{"formula": "HfN", "sg": "P63/mmc", "xc": "GGA-PBEsol", "energy of formation [eV per atom]": -1.9, "observed": "HfN (Fm-3m): formation enthalpy = -373.6 kJ/mol (298.15 K)"}
{"formula": "hexagonal ZrWN2", "sg": "P-6m2", "xc": "BLYP", "density of states within about 0.4 eV of the Fermi level [states/eV per atom]": 0.374}
{"formula": "L12 PdPt3", "xc": "MACE-MPA-0 (machine-learned potential)", "shear modulus (Hill average) [GPa]": 57.51, "Young's modulus (Hill average) [GPa]": 159.1, "highest zone-centre vibration of the computed cell [cm⁻¹]": 191.7, "energy of mixing from Pt and Pd in the Fm-3m structure [meV/atom]": -26.05, "Poisson's ratio (Hill average)": 0.383, "longitudinal speed of sound in a polycrystal [km/s]": 4.056}
{"formula": "monoclinic ordered InTe0.5Se0.5", "sg": "Cm", "case": "two-dimensional crystal, N = 2 layers", "xc": "rev-vdW-DF2", "remark": "doubtful", "ionization potential [eV]": 5.6}